1. La2TbAg in I4/mmm: MACE-MPA-0 (machine-learned potential) bulk modulus 37 GPa
2. Tl₂LiMnH₆ in P-3m1, no. 164: DFT-PBEsol bulk modulus 21 GPa
3. Lu3C2 in P-3m1: DFT-PBEsol bulk modulus 62 GPa
4. Pd₈Cd in I4/mmm, no. 139: GFN1-xTB (tight binding) bulk modulus 120 GPa
5. Ga₄Al₂PSb₅ in P3m1, no. 156: DFT-PBEsol bulk modulus 56 GPa
6. Ni₂AuIn in P4/mmm, no. 123: PET-OMat-S (machine-learned potential) bulk modulus 143 GPa
7. MnRhNiZn in Pmmm, no. 47: DFT (LDA) bulk modulus 212 GPa
8. Sn3S5Te in P31m: r²SCAN+D3(BJ) bulk modulus 32 GPa